DFT results

Compound & Space group & System & Theory & Result \\
\hline
Cu3Au-type MnNi3 & - & neutral nitrogen interstitial (N_i), supercell of 32 atoms, under manganese-rich conditions & DFT (PBE) & formation energy 0.53 eV \\
(0001) SiSn surface & P-6m2 & 7.0 Å film with H-terminated surfaces & DFT (PBEsol) & conduction band minimum below the vacuum level 4.02 eV \\